Computed values

Task: estimate the HSE06 result for a near-interface As dangling bond back-bonded to one Al, one Ga and one In in Al2O3/As-terminated In0.5Ga0.5As(001) (0.8 Å into the In0.5Ga0.5As from interface 2, the lower As-terminated (001) face of In0.5Ga0.5As against Al2O3) (remark: one site in one model; one charge is only metastable; the defect moves or rebonds away from this site; the carrier is trapped on other atoms nearby; this method failed its lab check on Si and SiC).
Answer: transition level above valence band of In0.5Ga0.5As (+1/0) 0.60 eV